Calculated properties

Calculations on RuHfSi (P-62m) (r2SCAN-relaxed structure) with PBEsol yield a G/A (ballistic) across (0001) of 0.801 ×10¹⁵ S/m², a G/A (ballistic) across (10-10) of 0.227 ×10¹⁵ S/m², a G/A (ballistic) across (11-20) of 0.224 ×10¹⁵ S/m² and a G/A (ballistic) across (10-11) of 0.704 ×10¹⁵ S/m².
Calculations on In$_{11}$Ni$_{6}$La$_{5}$ (Cmmm) (r2SCAN-relaxed structure, c < a < b) with PBEsol yield a G/A (ballistic) across (111) of 0.262 ×10¹⁵ S/m².
With r2SCAN, we obtain for Pt5AgP (P4/mmm) (r2SCAN structure) (remark: the lattice has imaginary phonons at 295 K in one or more functionals) a G/A (ballistic) across (001) of 0.818 ×10¹⁵ S/m², a G/A (ballistic) across (100) of 0.826 ×10¹⁵ S/m², a G/A (ballistic) across (110) of 0.822 ×10¹⁵ S/m², a G/A (ballistic) across (101) of 0.840 ×10¹⁵ S/m² and a G/A (ballistic) across (111) of 0.819 ×10¹⁵ S/m².
Calculations on cementite-type Pd$_{3}$P (r2SCAN-relaxed structure, c < a < b) with r2SCAN yield a G/A (ballistic) across (111) of 0.432 ×10¹⁵ S/m².